Computed values

PBEsol ΔSCF on r2SCAN+rVV10 geometries predicts that a surface F atom (bonded to Al; accepting an H bond from O; level with the adsorbate-free surface's top heavy atom) beside intact adsorbed acetic acid on AlN(0001) slab with three F adatoms per four first-layer Al atoms (at a coverage of 1.00/nm²) (remark: its lab check passed, but had no case like this; the slab has an unscreened polarization field; the slab's own field lowers the top's lines by roughly 0.55 eV against the substrate's; a bond of the surface opens) has a core-level F 1s binding energy (from the vacuum level of the adsorbate-free surface, calibrated to one measured line) of 691.59 eV.
harmonic transition-state theory on optB88-vdW//rev-vdW-DF2 predicts that ZrBr4* + AlI3* → AlBrI3* + ZrBr3* on the Al-terminated D023 ZrAl3(110) surface (remark: the same calculation in rev-vdW-DF2 missed its lab check on barriers; further bonds break past the saddle) has a log10 of the forward rate constant in s⁻¹ (200 °C, per site at unit coverages) of -1.6, a log10 of the forward rate constant in s⁻¹ (300 °C, per site at unit coverages) of 1.1, a log10 of the forward rate constant in s⁻¹ (400 °C, per site at unit coverages) of 2.9 and a log10 of the backward rate constant in s⁻¹ (300 °C, per site at unit coverages) of 12.8.
HSE06 on r2SCAN+rVV10 geometries gives Y/V co-doped tetragonal ZrO2 (P42/nmc) with 6.25% Y and 6.25% V on the cation sites (zero pressure, one Zr28Y2V2O64 SQS) (remark: not checked against measurements) a theoretical band gap (counting any defect levels) of 4.0 eV.
r2SCAN on HSE06 geometries gives the (Ta(Zr) + Cl(O)) complex in monoclinic O2Zr (charge +1, spin 1/2, on the O site with 3 Zr at a mean 2.09 Å, about C1 symmetry, nucleus: Ta with 6 O at 2.03 to 2.20 Å and 1 Cl at 2.37 Å, part of the defect and with the most spin) a net spin on the atom (in its Voronoi cell) of 0.585 electrons.
r2SCAN+rVV10 predicts that the reaction NH2(surface) + 1/2 F2(g) → F(surface) + 1/2 N2(g) + H2(g) on reconstructed SiO2 (α-cristobalite) (101) with NH2, after replacing 1.2 NH2 per nm² by F (cell area 1.63 nm²) (remark: not checked against measurements; the surface is metastable, as it has a lower form) has a mean reaction energy (from zero up to this coverage) of -2.66 eV.
HSE06-D3(BJ)//r2SCAN+rVV10 gives the etch step (*N)(*O)2Si(NH2) + HCl(g) → (*O)2SiCl(NH2) + *NH (HCl breaking the Si-N back bond) on amorphous Si2N2O with NH2, OH and NH surface densities of 1.7, 3.4 and 3.4 nm⁻², respectively (at the Si atom initially bonded to two O (1.63, 1.64 Å) and two N (1.71, 1.72 Å), 1.72 Å bond cleaved, 1.18 nm² surface cell) (remark: not checked against measurements; one patch of a glass that a learned potential made; one site of one small amorphous model; the surface is metastable, as it has a lower form) a reaction energy (from the separated reactants to the product, at the best site found) of -0.05 eV.
PBEsol on r2SCAN geometries predicts that one impact of a neutral 25 eV Ar atom on bare amorphous Al2O3 (incident along the normal, aimed at a point 0.1 Å from the highest Al atom, on a line that passes 0.10 Å from Al 0.5 Å below the top and 1.69 Å from O at the top, slab at 0 K) (remark: not checked against measurements; one trajectory, not a mean; a learned potential made the glass) has a lasting energy change (of the relaxed slab and whatever left it, at rest, over the untouched slab and the free projectile) of 0.36 eV.
B3LYP-D4/C-PCM predicts that the first intermediate in the aqueous cleavage of the Si-Si bond of Si(OH)3-Si(SiH3)(GeH3)2 (a cluster model of SiGe) by water (3 further explicit waters, in pure water, associative path; at this point: adduct) has a Si-Si distance (bond to the leaving group) of 2.357 Å.
rev-vdW-DF2 predicts that an ordered monolayer of the carboxylic acid C12H25NO2 (R-COOH → RCOO* + H*, R = 11-aminoundecyl, H* on a surface anion) on unmodified HfO2(001) in the monoclinic phase (packing density 3.79 molecules/nm², 1 per supercell) (remark: includes a rearrangement of the surface) has a number of gauche bonds in the tails of 0 per cell, a mean number of bonds to the surface of 3 per molecule and a mean bond length from the molecule's O to the surface's Hf of 2.34 Å.
r²SCAN predicts that Cd_Zn substitutional defect at a 30° Shockley partial with Te core in TeZn (F-43m, No. 216) (b = 1/6⟨112⟩, ξ ∥ ⟨110⟩, slip plane (111), lowest-energy core configuration found, one defect every 17.3 Å along the line) (remark: this method missed its lab check in Si) has a binding energy to the dislocation (positive if they attract, charge 0) of 0.19 eV.
r²SCAN predicts that an In atom (bonded to 6 O at 2.04 to 2.32 Å) in amorphous indium gallium zinc oxide with an atomic ratio of In:Ga:Zn = 3:2:1 (sample 8, generated by quenching, no defect introduced) (remark: such values missed their lab check, which had only other elements; a learned potential made the glass) has a quadrupole coupling C_Q of ¹¹⁵In of -286 MHz and a field-gradient asymmetry η of 0.76.
r²SCAN gives an O atom (bonded to 2 In and 2 Zn; 3.16 Å from the defect) at an O vacancy holding one H (charge +1; as H on metal; the missing O was bonded to 3 In and 1 Zn; nearest metals Zn at 2.0 Å, In at 2.1 Å, In at 2.2 Å, In at 2.8 Å and In at 3.5 Å) in amorphous In-Zn-O with In:Zn = 2:1 (remark: not checked against measurements; a learned potential made the glass; without the cell's charged background, about 0.2 eV higher per unit of positive charge; with the core hole its sign may differ) an initial-state O 1s binding-energy shift (relative to its element's mean in the defect-free film) of -0.16 eV and an initial-state O 1s binding-energy shift (relative to the same atom without the defect) of 0.11 eV.
r²SCAN gives a Zn atom (bonded to 5 O; 3.20 Å from the defect) at interstitial H (charge -1; as H on metal; nearest metals Zn at 1.7 Å, Zn at 1.8 Å, In at 2.9 Å, Zn at 3.0 Å and Zn at 3.2 Å) in amorphous In-Zn-O with In:Zn = 1:2 (remark: not checked against measurements; a learned potential made the glass; usually not the lowest form at this charge; without the cell's charged background, about 0.2 eV higher per unit of positive charge; with the core hole its sign may differ) an initial-state Zn 1s binding-energy shift (relative to its element's mean in the defect-free film) of -0.09 eV and an initial-state Zn 1s binding-energy shift (relative to the same atom without the defect) of -0.26 eV.
r2SCAN on r2SCAN+rVV10 geometries predicts that a C atom (in C12H29N3Ta; bonded to N and 3 C) of the adsorbed product of the step O-H* + Ta(NtBu)(NEt2)3 → O-Ta(NtBu)(NEt2)2* + HNEt2 on amorphous InGaZnO4 with a surface OH density of 6.9 nm⁻² (at a coverage of 0.86/nm²) (remark: one small patch, and a learned potential made the glass; the surface is metastable, as it has a lower form; the product may have lower forms) has a Bader charge of C (ground state) of 0.48 e, a Bader charge of C (with the core hole, counting its charge) of -0.66 e and an adsorbate's gain of Bader electrons with the core hole (which overstates the charge transfer) of 0.16.
ωB97M-V/SMD//B3LYP-D4 gives the first intermediate in the aqueous cleavage of the Si-Ge bond of SiH(GeH3)(OH)-GeH3 (a cluster model of SiGe) by F⁻ with NH4⁺ (3 further explicit waters, etchant at 1 mol/L, its parts already together, associative path; at this point: adduct) a Si-Ge Wiberg bond order (bond to the leaving group) of 0.94, an intrinsic atomic orbital charge on the central Si of 0.85 e, an intrinsic atomic orbital charge on the leaving Ge of 0.16 e and a Si-F Wiberg bond order (new bond) of 0.34.
r²SCAN gives Y(Al) in AlRu (Pm-3m, No. 221) (remark: not checked against measurements) a solution energy (against bulk Y and bulk Al) of 2.04 eV.
rev-vdW-DF2 gives SiHCl3 adsorbed on Co/Si-terminated CoSi(100) precovered with 3.2 Me-amd per nm² (1.56 nm² cell, Me-amd: N,N'-dimethylacetamidinate) (remark: the layer has a lower arrangement that the search missed) a longest Cl-Si bond length within the adsorbate of 2.05 Å and a Si-H bond length within the adsorbate of 1.48 Å.
PBEsol on r2SCAN geometries gives Ag(Si) in Ni2Si (Pnma, No. 62) (Δμ_i ≤ 0 and vacancy E_f ≥ 0 as the only bounds on the rich limits, no limits from other compounds) (remark: not checked against measurements) a solution energy (Ni-rich, Ag from bulk Ag) of 0.72 eV and a solution energy (Si-rich, Ag from bulk Ag) of 2.59 eV.
r2SCAN ΔSCF on r2SCAN+rVV10 geometries gives a C atom (in a molecule with no bond to the surface; bonded to 3 H and O) of intact adsorbed SiMe3(OMe) on silicon (100) surface (2×1) whose dimers each carry one hydrogen atom and one OH group, with all the groups on the same side of the row (at a coverage of 0.85/nm²) (remark: not checked against measurements; the surface is metastable, as it has a lower form) a core-level C 1s binding-energy shift (relative to C bonded to 3 H and O in gaseous SiMe3(OMe)) of -0.30 eV, an initial-state part of the C 1s shift (relative to C bonded to 3 H and O in gaseous SiMe3(OMe)) of 0.98 eV and a final-state (screening) part of the C 1s shift (relative to C bonded to 3 H and O in gaseous SiMe3(OMe)) of -1.28 eV.
HSE06 on r2SCAN geometries predicts that a Ga atom (bonded to 5 O at 1.84 to 2.13 Å) in amorphous indium gallium zinc oxide with an atomic ratio of In:Ga:Zn = 2:3:1 (sample 6, generated by quenching, no defect introduced) (remark: such values missed their lab check; a learned potential made the glass) has a quadrupole coupling C_Q of ⁷¹Ga of 10.4 MHz.
r2SCAN+rVV10 gives adsorbed acetic acid on the bare (111) surface of silver (coverage 0.87 × 10¹⁴ cm⁻², molecular state) a net Bader charge on the adsorbate of -0.03 e and a work function change on adsorption of -0.70 eV.
RPBE//r2SCAN+rVV10 gives the reaction Sn* + THF(g) → Sn(THF)* at a top Sn atom (originally bonded to 5 O and 1 F) on fluorinated (110) face of rutile-phase SnO2 carrying 9.3 fluorine atoms per square nanometer (cell area 1.29 nm²) (remark: not checked against measurements; a state may be metastable; sensitive to the slab's thickness) a reaction energy of the ligand's uptake of 1.96 eV.
PBEsol predicts that an isolated W adatom on Ru(0001) with 0.25 ML of W substituted into the surface layer (remark: the same calculation in r2SCAN+rVV10 missed its lab check on metal adatoms; the added element's arrangement is assumed) has an adsorption energy from the free atom (negative if bound) of -7.835 eV.
RPBE ΔSCF on r2SCAN+rVV10 geometries predicts that a C atom (bonded to 3 H and C, and to Ti of the surface) of intact adsorbed Ta(NtBu)(NEt2)3 on clean C54-TiSi2(001) (at a coverage of 0.64/nm²) (remark: not checked against measurements; the thin slab distorts; the surface is metastable, as it has a lower form; partly dissociated, with a bond stretched by over 18%; at best metastable, as a reacted form is lower; a bond of the surface opens) has a core-level C 1s binding-energy shift (relative to C bonded to 3 H and C in gaseous Ta(NtBu)(NEt2)3, 1.53 Å from its heavy neighbour, after adding the adsorbate-free surface's work function) of -0.93 eV.